Calculated properties

formula, space group, theory, result
HgNi, Pm-3m, HISS, theoretical band gap 0.00 eV
In5Ga2N7, R3m, PET-OMAD-S (machine-learned potential), elastic constant C44 47.51 GPa; Poisson's ratio (Hill average) 0.320; Vickers hardness (empirical estimate) 8.615 GPa; longitudinal speed of sound in a polycrystal 5.666 km/s; transverse speed of sound in a polycrystal 2.915 km/s; elastic Debye temperature 400.1 K